gallium monophosphide, Te-H pair (Te$_\text{P}$–H$_\text{i}$), charge +1, spin 1/2, about Cs symmetry, nucleus: P with 1 H at 1.50 Å and 4 Ga at 2.36 to 2.62 Å, 2.62 Å from the atom with the most spin by PBEsol on HSE06 geometries (remark: this charge is never the stable one; the isotropic part lacks core polarization; in a test radical the isotropic part was over 25% off the all-electron value) → isotropic ³¹P hyperfine coupling a 124 MHz, axial ³¹P hyperfine coupling b (A∥ = a + 2b) -4.65 MHz